According to r2SCAN (VASP), Sc substituting for Ag at an intrinsic stacking fault (ISF) on (111) in silver (Ag) [Fm-3m] (with respect to the same site in the bulk) (remark: not checked against measurements) has a site energy at 1.2 Å from the fault center (hexagonal stacking) of 0.006 eV, a site energy ΔE in a cubic (ABC) stacking environment, 3.6 Å from the central plane of the planar defect of 0.000 eV, a site energy ΔE in a cubic (ABC) stacking environment, 5.9 Å from the central plane of the planar defect of 0.005 eV and a site energy ΔE in a cubic (ABC) stacking environment, 10.7 Å from the central plane of the planar defect of 0.002 eV.

According to r2SCAN (VASP), C substituting for Si at an intrinsic stacking fault (ISF) on (111) in silicon (Si) [Fd-3m] (defect charge 0, its bulk site taken as zero) (remark: not checked against measurements) has a site energy at 0.4 Å from the fault center (hexagonal stacking) of 0.059 eV, a site energy at 2.8 Å from the fault center (hexagonal stacking) of 0.074 eV, a site energy ΔE in a cubic (ABC) stacking environment, 3.6 Å from the central plane of the planar defect of 0.003 eV, a site energy ΔE in a cubic (ABC) stacking environment, 5.9 Å from the central plane of the planar defect of 0.019 eV and a site energy ΔE in a cubic (ABC) stacking environment, 9.8 Å from the central plane of the planar defect of 0.002 eV.

According to HSE06 on r2SCAN geometries (VASP), B on C's site at the single Shockley stacking fault (3,1) on (0001) in SiC [P63mc] (4H polytype, Zhdanov numbers counted towards the Si face, charge -1, relative to its cubic site in the bulk on the polar fault's lower-energy side) (remark: not checked against measurements; uncertain by about 0.005 eV from the potential step across the fault) has a site energy at 0.9 Å from the fault center toward the cation face (cubic stacking) of -0.057 eV and a site energy at 1.6 Å from the fault center toward the anion face (cubic stacking) of 0.035 eV.

According to r2SCAN (VASP), H_i at the (111) ESF in gallium arsenide (GaAs) [F-43m] (+1 charge state, referenced to its preferred bulk site on the energetically favored side of the polar fault) (remark: not checked against measurements; uncertain by about 0.005 eV from the potential step across the fault) has an E_site (8.2 Å from the fault midplane toward the cation face, neighbors: 1 As) of 0.003 eV and an E_site (9.3 Å from the fault midplane toward the anion face, neighbors: 1 As) of 0.516 eV.

According to r2SCAN (VASP), Zr on In's site at the intrinsic stacking fault on (111) in InAs [F-43m] (charge +1, relative to its site in the bulk on the polar fault's lower-energy side) (remark: not checked against measurements; uncertain by about 0.005 eV from the potential step across the fault) has a segregation energy in a hexagonally stacked layer 0.4 Å from the fault centre towards the cation face of -0.091 eV, a relative defect energy ΔE at a hexagonal (h) site 3.1 Å from the fault mid-plane towards the anion-polar face of -0.052 eV, a site energy at 4.0 Å from the fault center toward the cation face (cubic stacking) of -0.036 eV and a site energy at 11.1 Å from the fault center toward the cation face (cubic stacking) of 0.000 eV.

At the PBEsol on rescaled r2SCAN geometries (VASP) level, bismuth on a germanium site at a coherent twin boundary (CTB) on (111) in germanium (Ge) [Fd-3m] (q = 0, incl. its charge carrier as under heavy doping, this site minus the bulk site) (remark: not checked against measurements) shows a site energy at 1.2 Å from the fault center (hexagonal stacking) of -0.072 eV and a site energy ΔE in a cubic (ABC) stacking environment, 2.1 Å from the central plane of the planar defect of -0.035 eV.

At the PBEsol on rescaled r2SCAN geometries (VASP) level, substitutional Pd on the Al sublattice at an anti-phase boundary on (111) in scandium trialuminide (Al₃Sc) [Pm-3m] (displacement vector 1/2[1-10], relative to its bulk site) (remark: not checked against measurements) shows a relative energy of the site adjacent to 8 Al and 4 Sc atoms at a distance of 1.1 Å from the middle of the fault of 0.241 eV and a relative energy of the site adjacent to 9 Al and 3 Sc atoms at a distance of 1.1 Å from the middle of the fault of 0.134 eV.

According to RPBE on rescaled r2SCAN geometries (VASP), interstitial F at the intrinsic stacking fault on (111) in Ru [Fm-3m] (relative to its lowest site in the bulk) (remark: not checked against measurements) has a segregation energy at a site with 4 ruthenium neighbours, 2.7 Å from the fault centre of 0.237 eV and a segregation energy at a site with 4 ruthenium neighbours, 4.8 Å from the fault centre of -0.016 eV.

At the PBEsol on rescaled r2SCAN geometries (VASP) level, Te substituting for P at an intrinsic stacking fault (ISF) on (111) in indium phosphide (InP) [F-43m] (charge state +1, relative to its bulk site on the lower-energy side of the polar fault) (remark: not checked against measurements; uncertain by about 0.005 eV from the potential step across the fault) shows a relative defect energy ΔE at a hexagonal (h) site 0.4 Å from the fault mid-plane towards the anion-polar face of 0.005 eV and a segregation energy in a hexagonally stacked layer 3.0 Å from the fault centre towards the cation face of -0.007 eV.

According to HSE06 on r2SCAN geometries (VASP), Be substituting for Al at an intrinsic stacking fault (ISF) on (111) in aluminum phosphide (AlP) [F-43m] (charge state -1, relative to its bulk site on the lower-energy side of the polar fault) (remark: not checked against measurements; uncertain by about 0.005 eV from the potential step across the fault) has a segregation energy in a hexagonally stacked layer 0.4 Å from the fault centre towards the cation face of 0.051 eV, a relative defect energy ΔE at a hexagonal (h) site 2.8 Å from the fault mid-plane towards the anion-polar face of 0.020 eV and a site energy at 5.9 Å from the fault center toward the anion face (cubic stacking) of -0.002 eV.

According to PBEsol on rescaled r2SCAN geometries (VASP), interstitial helium at a (110) antiphase domain boundary in gallium phosphide (GaP) [F-43m] (after sliding along the fault plane away from the ideal configuration, defect charge 0, its most favorable bulk site taken as zero) (remark: not checked against measurements) has a relative energy of the site adjacent to 3 Ga and 1 P atoms at a distance of 0.9 Å from the middle of the fault of 0.008 eV and a segregation energy at a site with 4 gallium neighbours, 2.9 Å from the fault centre of -0.028 eV.

At the HSE06 on r2SCAN geometries (VASP) level, As substituting for In at an intrinsic stacking fault (ISF) on (111) in indium antimonide (InSb) [F-43m] (defect charge 0, its bulk site taken as zero) (remark: not checked against measurements; the reference site may not be converged) shows a segregation energy in a hexagonally stacked layer 0.5 Å from the fault centre towards the cation face of -0.029 eV and a relative defect energy ΔE at a hexagonal (h) site 3.3 Å from the fault mid-plane towards the anion-polar face of -0.005 eV.

At the r2SCAN (VASP) level, Li substituting for Al at an intrinsic stacking fault (ISF) on (111) in aluminum (Al) [Fm-3m] (with respect to the same site in the bulk) (remark: not checked against measurements) shows a site energy at 1.2 Å from the fault center (hexagonal stacking) of -0.024 eV, a site energy ΔE in a cubic (ABC) stacking environment, 3.5 Å from the central plane of the planar defect of -0.014 eV, a site energy ΔE in a cubic (ABC) stacking environment, 5.8 Å from the central plane of the planar defect of 0.018 eV and a site energy ΔE in a cubic (ABC) stacking environment, 10.4 Å from the central plane of the planar defect of -0.005 eV.

According to PBEsol on rescaled r2SCAN geometries (VASP), antimony on a gold site at a coherent twin boundary (CTB) on (111) in gold (Au) [Fm-3m] (with respect to the same site in the bulk) (remark: not checked against measurements) has a site energy at 0.0 Å from the fault center (hexagonal stacking) of -0.071 eV and a site energy ΔE in a cubic (ABC) stacking environment, 2.4 Å from the central plane of the planar defect of -0.060 eV.

According to r2SCAN (VASP), antimony on an arsenic site at a coherent twin boundary (CTB) on (111) in boron arsenide (BAs) [F-43m] (rotation-type twin, net charge 0, vs. the equivalent bulk site) (remark: not checked against measurements) has a segregation energy in a hexagonally stacked layer 1.1 Å from the fault centre towards the cation face of -0.065 eV, a site energy at 1.7 Å from the fault center toward the anion face (cubic stacking) of -0.026 eV, a site energy at 3.8 Å from the fault center toward the cation face (cubic stacking) of -0.003 eV, a site energy at 4.5 Å from the fault center toward the anion face (cubic stacking) of 0.000 eV and a site energy at 6.6 Å from the fault center toward the cation face (cubic stacking) of -0.001 eV.

According to r2SCAN (VASP), Cd on B's site at the coherent twin boundary on (111) in BP [F-43m] (a rotation twin, charge -1, relative to its site in the bulk on the polar fault's lower-energy side) (remark: not checked against measurements; uncertain by about 0.005 eV from the potential step across the fault) has a relative defect energy ΔE at a hexagonal (h) site 1.0 Å from the fault mid-plane towards the anion-polar face of -0.201 eV, a site energy at 1.6 Å from the fault center toward the cation face (cubic stacking) of -0.187 eV, a site energy at 3.6 Å from the fault center toward the anion face (cubic stacking) of 0.126 eV, a site energy at 4.3 Å from the fault center toward the cation face (cubic stacking) of 0.022 eV and a site energy at 6.9 Å from the fault center toward the cation face (cubic stacking) of 0.002 eV.

According to HSE06 on r2SCAN geometries (VASP), Ge substituting for Al at an intrinsic stacking fault (ISF) on (111) in aluminum antimonide (AlSb) [F-43m] (charge state +1, relative to its bulk site on the lower-energy side of the polar fault) (remark: not checked against measurements; uncertain by about 0.005 eV from the potential step across the fault) has a segregation energy in a hexagonally stacked layer 0.5 Å from the fault centre towards the cation face of 0.012 eV, a relative defect energy ΔE at a hexagonal (h) site 3.1 Å from the fault mid-plane towards the anion-polar face of 0.011 eV and a site energy at 4.0 Å from the fault center toward the cation face (cubic stacking) of 0.006 eV.

At the HSE06 on r2SCAN geometries (VASP) level, substitutional Ca on the Ga sublattice at an anti-phase boundary on (110) in gallium antimonide (GaSb) [F-43m] (defect charge -1, its bulk site taken as zero) (remark: not checked against measurements; at some site the defect moved away as it relaxed) shows a relative energy of the site adjacent to 1 Ga and 3 Sb atoms at a distance of 1.0 Å from the middle of the fault of 0.635 eV and a segregation energy at a site with 4 antimony neighbours, 3.3 Å from the fault centre of -0.068 eV.